Calculated properties

compound, symmetry, method, result
K2US3, C2/m, r2SCAN+rVV10, occupied S 3p band center relative to the Fermi level -2.95 eV
CaGaAs, Cmcm, r²SCAN, occupied As 4p band center relative to the Fermi level -2.95 eV